When MoNi$_{6}$Pt (Fmmm, orthorhombic) is calculated with HSE06, the electronic DOS in a window of about ±0.4 eV centered on the Fermi energy is 0.594 states/eV per atom.
We ran HSE06+D3(BJ) on a phosphorus dopant on a selenium site ($\mathrm{P_{Se}}$) (site 3 of 3) in Se$_{3}$Te$_{3}$TiZr$_{2}$ (P3m1, trigonal) (1 in every 12 substituted) and found that its electronic DOS in a window of about ±0.4 eV centered on the Fermi energy is 0.157 states/eV per atom.
We ran PBEsol on a neutral chromium vacancy defect ($\mathrm{Vac_{Cr}}$) (14-fold site) in Cr$_{8}$Rh (I4/mmm, tetragonal) (supercell size: 27 atoms) and found that its electronic DOS in a window of about ±0.4 eV centered on the Fermi energy is 1.027 states/eV per atom.
When the neutral selenium self-interstitial ($\mathrm{Se_{i}}$) in Pt$_{3}$S$_{2}$Se$_{8}$Sn$_{2}$ (P3m1, trigonal) (supercell size: 45 atoms) is calculated with MS1, the electronic DOS in a window of about ±0.4 eV centered on the Fermi energy is 0.126 states/eV per atom.
When a neutral aluminum vacancy defect ($\mathrm{Vac_{Al}}$) (4-fold site) in Al$_{4}$La (I4/mmm, tetragonal) (supercell size: 25 atoms) is calculated with LDA, the electronic DOS in a window of about ±0.4 eV centered on the Fermi energy is 0.481 states/eV per atom.
We ran HSE06 on a gallium dopant on an aluminum site ($\mathrm{Ga_{Al}}$) in Al$_{2}$WZn (I4/mmm, tetragonal) (1 in every 18 substituted) and found that its electronic DOS in a window of about ±0.4 eV centered on the Fermi energy is 0.054 states/eV per atom.
When a neutral titanium vacancy defect ($\mathrm{Va_{Ti}}$) (site 2 of 2) in C$_{3}$Ti$_{3}$V (Cmcm, orthorhombic) (supercell size: 28 atoms) is calculated with HSE06, the electronic DOS in a window of about ±0.4 eV centered on the Fermi energy is 0.374 states/eV per atom.
When a titanium dopant on a niobium site ($\mathrm{Ti_{Nb}}$) (site 3 of 5) in Nb$_{12}$Sb$_{3}$Ta (Pmmm, orthorhombic) (x_Ti = 4.17%) is calculated with PBEsol, the electronic DOS in a window of about ±0.4 eV centered on the Fermi energy is 0.797 states/eV per atom.
We ran HSE06 on a cadmium dopant on a silicon site ($\mathrm{Cd_{Si}}$) in C40 Si$_{2}$Ti (P6$_{2}$22, hexagonal) (x_Cd = 16.7%) and found that its electronic DOS in a window of about ±0.4 eV centered on the Fermi energy is 0.473 states/eV per atom.
When In$_{7}$La$_{4}$Li$_{2}$MgPt$_{2}$ (P1, triclinic) is calculated with PBEsol, the electronic DOS in a window of about ±0.4 eV centered on the Fermi energy is 0.630 states/eV per atom.
We ran HISS on an oxygen dopant on a nitrogen site ($\mathrm{O_{N}}$) (site 2 of 3) in C$_{2}$N$_{5}$Ti$_{7}$ (R$\bar{3}$m, rhombohedral) (x_O = 20%) and found that its electronic DOS in a window of about ±0.4 eV centered on the Fermi energy is 0.312 states/eV per atom.
We ran MS1 on a tantalum dopant on a tungsten site ($\mathrm{Ta_{W}}$) (site 2 of 2) in MoSe$_{8}$TiW$_{2}$ (Cm, monoclinic) (1 in every 4 substituted) and found that its electronic DOS in a window of about ±0.4 eV centered on the Fermi energy is 0.434 states/eV per atom.
We ran MS-B86bl on NbO$_{8}$Ti$_{2}$W (Pmmm, orthorhombic) and found that its electronic DOS in a window of about ±0.4 eV centered on the Fermi energy is 0.531 states/eV per atom.
When AsBa$_{3}$Hf$_{3}$P$_{5}$ (Cm, monoclinic) is calculated with HSE06, the electronic DOS in a window of about ±0.4 eV centered on the Fermi energy is 0.100 states/eV per atom and the BaHfAs$_{2}$–BaHfP$_{2}$ mixing energy (R$\bar{3}$m endmembers as reference) is 1.746 meV per atom.
When Cu$_{3}$SbTe$_{4}$ (Pmn2$_{1}$, orthorhombic) is calculated with LDA, the electronic DOS in a window of about ±0.4 eV centered on the Fermi energy is 0.443 states/eV per atom.
When a neutral scandium-on-tin antisite ($\mathrm{Sc_{Sn}}$) in MgSc$_{2}$Sn (P4/mmm, tetragonal) (supercell size: 32 atoms) is calculated with OFR2, the electronic DOS in a window of about ±0.4 eV centered on the Fermi energy is 1.005 states/eV per atom.
When a neutral bismuth vacancy defect ($\mathrm{Vac_{Bi}}$) in Bi$_{2}$Cu$_{2}$O$_{4}$Te$_{2}$Y (I4/mmm, tetragonal) (supercell size: 33 atoms) is calculated with rVV10, the electronic DOS in a window of about ±0.4 eV centered on the Fermi energy is 0.431 states/eV per atom.
When a lanthanum dopant on a barium site ($\mathrm{La_{Ba}}$) in Al$_{3}$BaMn (Pm$\bar{3}$m, cubic) (1 in every 8 substituted) is calculated with LDA (remark: doubtful), the electronic DOS in a window of about ±0.4 eV centered on the Fermi energy is 0.431 states/eV per atom.
When a zinc dopant on an aluminum site ($\mathrm{Zn_{Al}}$) in Al$_{2}$Ga$_{2}$Rh$_{3}$ (R$\bar{3}$m, rhombohedral) (1 in every 8 substituted) is calculated with PBEsol, the electronic DOS in a window of about ±0.4 eV centered on the Fermi energy is 0.424 states/eV per atom.
When a neutral calcium vacancy defect ($\mathrm{Vac_{Ca}}$) in C$_{6}$Ca (P6$_{3}$/mmc, hexagonal) (supercell size: 42 atoms) is calculated with r²SCAN, the electronic DOS in a window of about ±0.4 eV centered on the Fermi energy is 0.197 states/eV per atom.
When an antimony dopant on a bismuth site ($\mathrm{Sb_{Bi}}$) in BiInPt$_{5}$ (P4/mmm, tetragonal) (1 in every 4 substituted) is calculated with HSE06, the electronic DOS in a window of about ±0.4 eV centered on the Fermi energy is 0.195 states/eV per atom.
We ran r²SCAN on a neutral zinc vacancy defect ($\mathrm{Vac_{Zn}}$) (11-fold site) in Au$_{6}$SnZn$_{8}$ (R$\bar{3}$, rhombohedral) (supercell size: 30 atoms) and found that its electronic DOS in a window of about ±0.4 eV centered on the Fermi energy is 0.289 states/eV per atom.
We ran r²SCAN on a manganese dopant on a zirconium site ($\mathrm{Mn_{Zr}}$) in Ge$_{3}$Ta$_{2}$Zr$_{3}$ (P6$_{3}$/mcm, hexagonal) (1 in every 12 substituted) and found that its electronic DOS in a window of about ±0.4 eV centered on the Fermi energy is 0.488 states/eV per atom, its spin polarization around the Fermi energy is 1.09 %, its total magnetization of the cell is 4.732 Bohr magnetons and its maximum local spin moment is 4.060 Bohr magnetons.
We ran WC on Co substituting for Cu in Mg3Y2Cu (R-3m) (1 in 4) and found that its electronic DOS in a window of about ±0.4 eV centered on the Fermi energy is 0.981 states/eV per atom.
We ran r²SCAN on La$_{2}$Mg$_{4}$PdPt (Amm2, orthorhombic) and found that its electronic DOS in a window of about ±0.4 eV centered on the Fermi energy is 0.539 states/eV per atom, its Hill-averaged shear modulus G$_{H}$ is 27.60 GPa, its Young's modulus E in the Hill approximation is 71.81 GPa, its Mg$_{2}$LaPd–Mg$_{2}$LaPt mixing energy (Cmcm endmembers as reference) is 0.624 meV per atom, its Poisson's ratio (Voigt–Reuss–Hill average) is 0.301 and its polycrystalline longitudinal sound velocity is 4.038 km/s.
We ran r²SCAN on a neutral carbon vacancy defect ($\mathrm{Vac_{C}}$) (next to 1 Cr and 5 Ta) in C$_{6}$CrTa$_{5}$ (P$\bar{1}$, triclinic) (supercell size: 36 atoms) and found that its electronic DOS in a window of about ±0.4 eV centered on the Fermi energy is 0.301 states/eV per atom, its spin polarization around the Fermi energy is 7.10 %, its total magnetization of the cell is 6.725 Bohr magnetons and its maximum local spin moment is 2.369 Bohr magnetons.
We ran PBEsol on a tin dopant on a cobalt site ($\mathrm{Sn_{Co}}$) in CoO$_{2}$Pt delafossite (1 in every 7 substituted) and found that its electronic DOS in a window of about ±0.4 eV centered on the Fermi energy is 0.372 states/eV per atom.
When a V_Ti^{0} center in TiNbWN3 (P-6) (36-atom cell) is calculated with PBEsol (remark: doubtful: the average over energy may be far from the value at the Fermi level itself, and can even change the other way), the electronic DOS in a window of about ±0.4 eV centered on the Fermi energy is 0.181 states/eV per atom.
When a cadmium dopant on a rhodium site ($\mathrm{Cd_{Rh}}$) in Rh$_{3}$W (P6$_{3}$/mmc, hexagonal) (1 in every 18 substituted) is calculated with WC, the electronic DOS in a window of about ±0.4 eV centered on the Fermi energy is 0.707 states/eV per atom.
When BaPtBi (P63/mmc) is calculated with PBEsol, the electronic DOS in a window of about ±0.4 eV centered on the Fermi energy is 0.760 states/eV per atom.
We ran r2SCAN+D3(BJ)-ATM on AlCuTi (Amm2, orthorhombic) and found that its electronic DOS in a window of about ±0.4 eV centered on the Fermi energy is 0.513 states/eV per atom, its spin polarization around the Fermi energy is -3.83 % and its maximum local spin moment is 1.179 Bohr magnetons.
We ran HSE06 on CuGa$_{2}$Zr$_{6}$ (P31m, trigonal) and found that its electronic DOS in a window of about ±0.4 eV centered on the Fermi energy is 0.810 states/eV per atom.